Simulation summary

Task: estimate the rev-vdW-DF2//r2SCAN+rVV10 result for bis(2,4-dimethylpentadienyl)ruthenium adsorbed on bare cubic TaN(100), distorted (1.54 nm² cell) (remark: not checked against measurements; includes a rearrangement of the surface; its electronic state is in doubt; the adsorbed molecule has a nearly broken bond; the ideal slab's distortion is peculiar to this cell).
Answer: molecular adsorption energy (negative if bound) -3.59 eV

Q: What does rev-vdW-DF2//r2SCAN+rVV10 give for tetrakis(tert-butoxo)hafnium adsorbed on clean Cu(111) (1.48 nm² cell) (remark: this method missed its lab check on desorption)?
A: The molecular adsorption energy (negative if bound) is -0.87 eV.

Q: What does optB88-vdW//r2SCAN+rVV10 give for tetrakis(dimethylamido)hafnium adsorbed on a full inhibitor layer of trimethoxy(phenyl)silane (bound by SiPh(OMe)3 → SiC9H13O3* + ½ H2; 1.3 per nm²) on clean W(110) (1.48 nm² cell) (remark: not checked against measurements)?
A: The molecular adsorption energy (negative if bound) is -1.30 eV.

Task: estimate the optB88-vdW//r2SCAN+rVV10 result for dicarbonyl(cyclopentadienyl)cobalt adsorbed on methylated amorphous SiO2 (a model of SiOCH), with 2.8 Si-CH3 and 1.4 OH per nm² (1.45 nm² cell) (remark: not checked against measurements; one patch of a glass that a learned potential made; the slab may have a lower form).
Answer: molecular adsorption energy (negative if bound) -0.94 eV

Task: estimate the r2SCAN+rVV10 result for MoCl5 adsorbed on a full inhibitor layer of (dimethylamino)trimethylsilane (bound by SiMe3(NMe2) + H* → SiC3H9* + C2H7N; 2.0 per nm²) on β-phase Si$_{3}$N$_{4}$(0001) covered by 6.0 OH and 6.0 NH per nm² (1.50 nm² cell) (remark: not checked against measurements; the slab has a lower form).
Answer: molecular adsorption energy (negative if bound) -0.45 eV

Task: estimate the optB88-vdW//r2SCAN+rVV10 result for tricarbonyl(trimethylenemethane)ruthenium adsorbed on a full inhibitor layer of (dimethylamino)trimethylsilane (bound by SiMe3(NMe2) + H* → SiC3H9* + C2H7N; 2.7 per nm²), less one molecule per cell, on amorphous WO$_{3}$ surface bearing 4.1 OH groups per square nanometer, a model of the native oxide on W metal (1.46 nm² cell) (remark: not checked against measurements; one patch of a glass that a learned potential made).
Answer: molecular adsorption energy (negative if bound) -0.94 eV

Task: estimate the optB88-vdW//r2SCAN+rVV10 result for bis(ethylcyclopentadienyl)ruthenium adsorbed on a full inhibitor layer of trichloro(propyl)silane (bound by Si(nPr)Cl3 → SiC3H7Cl2* + Cl*; 1.7 per nm²) on clean TiN (100) facet (1.78 nm² cell) (remark: not checked against measurements).
Answer: molecular adsorption energy (negative if bound) -1.11 eV

Task: estimate the r2SCAN+rVV10 result for isopropoxodimethylaluminium adsorbed on a full inhibitor layer of aniline (bound by aniline → C6H6N* + ½ H2; 1.9 per nm²) on clean Ru(0001) (1.57 nm² cell) (remark: not checked against measurements).
Answer: molecular adsorption energy (negative if bound) -2.05 eV

Q: What does optB88-vdW//r2SCAN+rVV10 give for MoF6 adsorbed on OH-terminated amorphous HfO$_{2}$ (6.7 OH nm⁻²) (1.19 nm² cell) (remark: not checked against measurements; includes a rearrangement of the surface; one patch of a glass that a learned potential made)?
A: The molecular adsorption energy (negative if bound) is -2.32 eV.

Q: What does r2SCAN+rVV10 give for tricarbonyl(trimethylenemethane)ruthenium adsorbed on a full inhibitor layer of butanal (bound by butanal + H* → C4H9O*; 3.0 per nm²) on hydroxylated monoclinic ZrO$_{2}$(-111) with 4.5 bridging OH nm⁻² (1.33 nm² cell) (remark: not checked against measurements)?
A: The molecular adsorption energy (negative if bound) is -0.59 eV.

Q: What does optB88-vdW//r2SCAN+rVV10 give for MoCl5 adsorbed on a full inhibitor layer of butylphosphonic acid (bound by BuPO3H2 → PC4H10O3* + H*; 3.8 per nm²) on bare C54-TiSi$_{2}$(001) slab (1.57 nm² cell) (remark: not checked against measurements; includes a rearrangement of the surface; the adsorbed precursor is ionized, so this holds only at about one per cell; the slab has a lower form)?
A: The molecular adsorption energy (negative if bound) is -1.89 eV.

Task: estimate the optB88-vdW//r2SCAN+rVV10 result for bis(ethylcyclopentadienyl)ruthenium adsorbed on a full inhibitor layer of aniline (bound by aniline + OH* → C6H6N* + H2O; 2.7 per nm²), less one molecule per cell, on OH-terminated amorphous TiO$_{2}$ (4.1 OH nm⁻²) (1.46 nm² cell) (remark: not checked against measurements; one patch of a glass that a learned potential made).
Answer: molecular adsorption energy (negative if bound) -1.40 eV

Q: What does ωB97M-V//r2SCAN+rVV10 give for CF3COOH adsorbed on amorphous Al2O3 with 7.2 OH per nm² (1.11 nm² cell) (remark: not checked against measurements; one patch of a glass that a learned potential made; the slab has a lower form)?
A: The molecular adsorption energy (negative if bound) is -1.28 eV.

Q: What does ωB97M-V//r2SCAN+rVV10 give for bis(ethylcyclopentadienyl)ruthenium adsorbed on a full inhibitor layer of acetic acid (bound by AcOH + OH* → C2H3O2* + H2O; 3.9 per nm²) on OH-terminated amorphous Ta$_{2}$O$_{5}$ (4.7 OH nm⁻²) (1.27 nm² cell) (remark: not checked against measurements; one patch of a glass that a learned potential made; the slab has a lower form)?
A: The molecular adsorption energy (negative if bound) is -0.94 eV.

Q: What does optB88-vdW//r2SCAN+rVV10 give for bis(ethylcyclopentadienyl)ruthenium adsorbed on a full inhibitor layer of (dimethylamino)trimethylsilane (bound by SiMe3(NMe2) + H* → SiC3H9* + C2H7N; 3.4 per nm²), less one molecule per cell, on Si(100)-2×1 fully covered by H–Si–Si–OH dimers with the same orientation along the row (1.18 nm² cell) (remark: not checked against measurements)?
A: The molecular adsorption energy (negative if bound) is -1.26 eV.

Task: estimate the optB88-vdW//r2SCAN+rVV10 result for TaCl5 adsorbed on a full inhibitor layer of aniline (bound by aniline → C6H6N* + ½ H2; 2.6 per nm²) on clean Mo(110) (1.54 nm² cell) (remark: not checked against measurements).
Answer: molecular adsorption energy (negative if bound) -1.03 eV